| Crystal | Case | Theory | Remark | Harmonic wavenumber [cm-1] |
|---|---|---|---|---|
| amorphous SiO2 surface with 4.1 OH groups per nm² | band of the bend of OH bonded to Si (mixed with the Si-O stretch of OH bonded to Si; motion of the slab's own bonds; the highest in wavenumber of 3 such; one mode per cell) at the reacting site before the step O-H* + O-MoOCl3* → (O)2MoOCl2* + HCl (earlier: MoOCl4 binds at O-H and loses Cl as HCl), cell area 1.5 nm² | r²SCAN+rVV10 | such values missed their lab check in r2SCAN+rVV10; one small patch, and a learned potential made the glass | 983 |